Computed values

Within HSE06, ZrTe<sub>3</sub>O<sub>8</sub> [Ia-3] is found to have a calculated minimum direct band gap of 5.08 eV, a calculated band-gap energy (incl. SOC) of 4.92 eV and a calculated smallest direct gap including spin–orbit coupling (SOC) of 4.92 eV.
Within r2SCAN+rVV10, C5H5BrCuIN2 [P21/c] is found to have a calculated minimum direct band gap of 1.85 eV and a calculated band-gap energy (incl. SOC) of 1.79 eV.
Within HSE06, NpCaTl<sub>2</sub>S<sub>4</sub> [P2/m] is found to have a calculated minimum direct band gap of 2.04 eV.
Within HSE06, Cs<sub>6</sub>AtBr<sub>5</sub> [C2/m] is found to have a calculated minimum direct band gap of 4.78 eV, a calculated band-gap energy (incl. SOC) of 4.07 eV and a calculated smallest direct gap including spin–orbit coupling (SOC) of 4.07 eV.
MgRb<sub>2</sub>Cl<sub>4</sub> [I4/mmm] was studied in r2SCAN+rVV10, where its calculated minimum direct band gap equals 5.88 eV.
Within HSE06, C<sub>4</sub>H<sub>8</sub>N<sub>2</sub>O<sub>5</sub> [Pnma] is found to have a calculated minimum direct band gap of 5.64 eV and a calculated band-gap energy (incl. SOC) of 5.61 eV.
Cr<sub>4</sub>AlNiS<sub>8</sub> [F-43m] was studied in HSE06, where its calculated minimum direct band gap equals 1.85 eV.
Sr<sub>3</sub>Ge<sub>2</sub>O<sub>7</sub> [I4/mmm] was studied in GW (G0W0@r2SCAN), where its calculated minimum direct band gap equals 4.58 eV, its quasiparticle weight at the valence band maximum equals 0.78, its CBM quasiparticle weight Z equals 0.83, its calculated band-gap energy (incl. SOC) equals 4.01 eV and its calculated smallest direct gap including spin–orbit coupling (SOC) equals 4.55 eV.
Ti<sub>2</sub>SnP<sub>3</sub>O<sub>12</sub> [R-3c] was studied in HSE06, where its calculated minimum direct band gap equals 0.41 eV and its calculated band-gap energy (incl. SOC) equals 0.35 eV.
Cr<sub>3</sub>SeI<sub>6</sub>Br [P3m1] was studied in HSE06, where its calculated minimum direct band gap equals 1.65 eV and its calculated band-gap energy (incl. SOC) equals 1.14 eV.
Within HSE06, IrBrCl2 [Cm] is found to have a calculated minimum direct band gap of 3.19 eV, a calculated band-gap energy (incl. SOC) of 3.00 eV and a calculated smallest direct gap including spin–orbit coupling (SOC) of 3.11 eV.
MnV<sub>5</sub>P<sub>6</sub>O<sub>24</sub> [P1] was studied in HSE06, where its calculated minimum direct band gap equals 0.82 eV.
Within r2SCAN+U, SrNiSe<sub>2</sub>O<sub>8</sub> [R-3] is found to have a calculated minimum direct band gap of 4.17 eV.
Within GW (G0W0@r2SCAN), rutile iron(II) fluoride is found to have a calculated minimum direct band gap of 4.33 eV, a calculated band-gap energy (incl. SOC) of 4.09 eV, a quasiparticle weight at the valence band maximum of 0.71 and a CBM quasiparticle weight Z of 0.83.
Within HSE06, SrPtO3 [Cmcm] is found to have a calculated minimum direct band gap of 2.82 eV, a calculated band-gap energy (incl. SOC) of 2.86 eV and a calculated smallest direct gap including spin–orbit coupling (SOC) of 2.87 eV.
RuBi<sub>2</sub>CaO<sub>8</sub> [P2/m] was studied in HSE06, where its calculated minimum direct band gap equals 0.20 eV.